Computed values

[r2SCAN] Cu2HfScSi2 (space group P21/m, monoclinic), +2.4% (100) biaxial strain (remark: doubtful): energy difference ΔE with respect to the unstrained lattice = 15.46 meV atom⁻¹
[r2SCAN] Ba2O6SrW (space group C2/m, monoclinic), +0.75% (010) biaxial strain: energy difference ΔE with respect to the unstrained lattice = 0.946 meV atom⁻¹, average in-plane stress (tensile positive) = 1.478 GPa
[GFN1-xTB (tight binding)] spinel ZnGa2O4 (space group Fd-3m), +1.5% biaxial strain in the (001) plane, other dimensions held: energy difference ΔE with respect to the unstrained lattice = 3.083 meV atom⁻¹, average in-plane stress (tensile positive) = 2.709 GPa
[PET-OMat-S (machine-learned potential)] NiPtAl2 (space group P4/mmm), +1.5% shear strain between [100] and [001]: energy difference ΔE with respect to the unstrained lattice = 0.901 meV atom⁻¹, τ = 1.396 GPa
[SevenNet-l3i5 (machine-learned potential)] AuBa2Ir (space group R3m, rhombohedral), -1.2% (0001) biaxial strain: energy difference ΔE with respect to the unstrained lattice = 4.481 meV atom⁻¹, average in-plane stress (tensile positive) = -1.619 GPa
[PET-OMAD-S (machine-learned potential)] AsIn6N5 (space group P31m, trigonal), uniaxial [11-20] strain of -2.4%, laterally clamped: energy difference ΔE with respect to the unstrained lattice = 5.612 meV atom⁻¹, applied uniaxial stress (σ > 0 for tension) = -4.379 GPa
[MACE-MPA-0 (machine-learned potential)] Co4Ge4TiZr3 (space group Pm, monoclinic), uniaxial [100] strain of +1.6%: energy difference ΔE with respect to the unstrained lattice = 2.084 meV atom⁻¹, applied uniaxial stress (σ > 0 for tension) = 2.706 GPa
[MACE-MPA-0 (machine-learned potential)] O2Si (space group P6322, hexagonal), uniaxial [1-100] strain of -1%: energy difference ΔE with respect to the unstrained lattice = 0.369 meV atom⁻¹, applied uniaxial stress (σ > 0 for tension) = -0.708 GPa
[CHGNet 0.3.0 (machine-learned potential)] Mg2Ge (space group Pnma), +0.8% biaxial strain in the (001) plane: energy difference ΔE with respect to the unstrained lattice = 0.471 meV atom⁻¹, average in-plane stress (tensile positive) = 0.448 GPa
[r2SCAN-L] PdPbI6 (space group R-3m), +0.75% biaxial strain in the (0001) plane: energy difference ΔE with respect to the unstrained lattice = 0.143 meV atom⁻¹, average in-plane stress (tensile positive) = 0.110 GPa
[PBEsol] TlSnSbBr6 (space group P312), -3.6% biaxial strain in the (0001) plane: energy difference ΔE with respect to the unstrained lattice = 6.292 meV atom⁻¹, average in-plane stress (tensile positive) = -0.724 GPa
[PET-MAD-S 1.6+D3(BJ) (machine-learned potential)] S3Zr (space group P21/m, monoclinic), +2.25% [001]/[010] shear strain: energy difference ΔE with respect to the unstrained lattice = 0.698 meV atom⁻¹, τ = 0.476 GPa
[MS2] zinc-blende HgS, +1.5% (001) biaxial strain: energy difference ΔE with respect to the unstrained lattice = 1.178 meV atom⁻¹, average in-plane stress (tensile positive) = 0.529 GPa
[SevenNet-0 (machine-learned potential)] B2Co9Ge4 (space group I-42m, tetragonal), uniaxial [001] strain of +1.5%: energy difference ΔE with respect to the unstrained lattice = 1.224 meV atom⁻¹, applied uniaxial stress (σ > 0 for tension) = 2.374 GPa
[MACE-MPA-0+D3(BJ) (machine-learned potential)] BrLiO2 (space group P42/ncm, tetragonal), +2.4% biaxial strain parallel to (001), zero out-of-plane strain: energy difference ΔE with respect to the unstrained lattice = 4.083 meV atom⁻¹, average in-plane stress (tensile positive) = 1.873 GPa
[LDA] SrCd2As2 (space group P-3m1), -0.8% uniaxial strain along [0001]: energy difference ΔE with respect to the unstrained lattice = 0.397 meV atom⁻¹, applied uniaxial stress (σ > 0 for tension) = -0.644 GPa
[PET-OMat-S (machine-learned potential)] NaIn4I5 (space group R-3m), +2.4% biaxial strain in the (0001) plane: energy difference ΔE with respect to the unstrained lattice = 1.797 meV atom⁻¹, average in-plane stress (tensile positive) = 0.275 GPa
[PET-OMat-S (machine-learned potential)] CuCr2Se4 (space group Fd-3m), -2.25% uniaxial strain along [111]: energy difference ΔE with respect to the unstrained lattice = 2.223 meV atom⁻¹, applied uniaxial stress (σ > 0 for tension) = -1.682 GPa
[N12] Cd2HfO6Ti (space group R3, rhombohedral), uniaxial [0001] strain of -3%: energy difference ΔE with respect to the unstrained lattice = 5.666 meV atom⁻¹, applied uniaxial stress (σ > 0 for tension) = -4.524 GPa
[GFN1-xTB (tight binding)] CoNiSi2 (space group Pmc21, orthorhombic), +1% (001) biaxial strain: energy difference ΔE with respect to the unstrained lattice = 1.366 meV atom⁻¹, average in-plane stress (tensile positive) = 1.491 GPa
[PBEsol] HT-TiPtGe (space group Pnma), +4.5% shear strain between [001] and [100]: energy difference ΔE with respect to the unstrained lattice = 8.632 meV atom⁻¹, τ = 3.986 GPa
[SevenNet-l3i5 (machine-learned potential)] Cu12FeIn3 (space group P4/mmm, tetragonal), uniaxial [100] strain of +4.5%: energy difference ΔE with respect to the unstrained lattice = 5.166 meV atom⁻¹, applied uniaxial stress (σ > 0 for tension) = 2.861 GPa
[rigid-ion Morse (force field)] anatase O2Ti (space group I41/amd, tetragonal), uniaxial [100] strain of -0.5%: energy difference ΔE with respect to the unstrained lattice = 0.218 meV atom⁻¹, applied uniaxial stress (σ > 0 for tension) = -1.224 GPa
[PBEsol] In2GaAlO6 (space group Cm), +1% biaxial strain in the (010) plane, other dimensions held: energy difference ΔE with respect to the unstrained lattice = 2.055 meV atom⁻¹, average in-plane stress (tensile positive) = 3.211 GPa
[PET-OMat-S (machine-learned potential)] Al3O2SY9 (space group P-3m1, trigonal), uniaxial [0001] strain of +1.5%: energy difference ΔE with respect to the unstrained lattice = 1.413 meV atom⁻¹, applied uniaxial stress (σ > 0 for tension) = 1.306 GPa
[MEAM (force field)] CoNi5 (space group P2/m, monoclinic), +1.5% biaxial strain parallel to (100), zero out-of-plane strain: energy difference ΔE with respect to the unstrained lattice = 6.821 meV atom⁻¹, average in-plane stress (tensile positive) = 6.392 GPa
[SevenNet-l3i5 (machine-learned potential)] GeS4Si (space group I-4, tetragonal), -1% (100) biaxial strain: energy difference ΔE with respect to the unstrained lattice = 0.856 meV atom⁻¹, average in-plane stress (tensile positive) = -0.560 GPa
[PET-MAD-S 1.6 (machine-learned potential)] alpha-quartz GeO2, uniaxial [1-100] strain of +1.5%, laterally clamped: energy difference ΔE with respect to the unstrained lattice = 0.559 meV atom⁻¹, applied uniaxial stress (σ > 0 for tension) = 0.864 GPa
[MACE-MPA-0 (machine-learned potential)] 27H-SiC (space group P3m1), -0.5% uniaxial strain along [11-20]: energy difference ΔE with respect to the unstrained lattice = 0.336 meV atom⁻¹, applied uniaxial stress (σ > 0 for tension) = -2.041 GPa
[PET-OMAD-S (machine-learned potential)] In2GaAlP4 (space group R3m), +1.6% biaxial strain in the (0001) plane, other dimensions held: energy difference ΔE with respect to the unstrained lattice = 6.016 meV atom⁻¹, average in-plane stress (tensile positive) = 2.558 GPa
[BEEF-vdW] Nb3VSe10 (space group Pm), +2% biaxial strain in the (001) plane, other dimensions held: energy difference ΔE with respect to the unstrained lattice = 5.056 meV atom⁻¹, average in-plane stress (tensile positive) = 1.411 GPa
[PET-OMat-S (machine-learned potential)] AlCr4CuSe8 (space group F-43m, cubic), uniaxial [110] strain of -1%: energy difference ΔE with respect to the unstrained lattice = 0.642 meV atom⁻¹, applied uniaxial stress (σ > 0 for tension) = -0.875 GPa